Simulation summary

r2SCAN+U gives Fe11O16 (P-4m2) a heat of formation of -1.61 eV/atom.

r2SCAN+U predicts that CaCu4Mn2O8 (I4/mmm) has a heat of formation of -1.44 eV/atom.

r2SCAN+U gives NaV2O4 (sodium vanadium oxide) (No. 62) a heat of formation of -2.44 eV/atom.

DFT-r2SCAN gives Mn4NbN4 (manganese niobium nitride) (No. 111) a heat of formation of -0.51 eV/atom.